Sr2MgS3 in P-3m1; r²SCAN; r2SCAN band gap before spin-orbit correction 2.93 eV
CaGaAlSe4 in P4/nbm; r²SCAN; r2SCAN band gap before spin-orbit correction 2.75 eV